1. rutile MgF₂, interstitial ruthenium: r²SCAN d_NN(Ru–F) at q = +4 1.90 Å, d_NN(Ru–F) at q = +3 1.98 Å, d_NN(Ru–F) at q = +2 2.04 Å, d_NN(Ru–F) at q = +1 2.09 Å, d_NN(Ru–F) at q = 0 2.14 Å, d_NN(Ru–F) at q = -1 2.12 Å